Computed values

With r2SCAN meta-GGA, we obtain for LaPt2B2C (lanthanum platinum borocarbide) [I4/mmm] a plasma frequency of 4.78 eV, a r.m.s. Fermi speed of 5.87 ×10⁵ m/s, an electrical resistivity times electron MFP of 13.4 ×10⁻¹⁶ Ω m², a min. plasma freq. of 4.70 eV, a largest intraband plasma frequency of 4.93 eV and a product of resistivity and electron mean free path along the most favourable axis of 12.5 ×10⁻¹⁶ Ω m².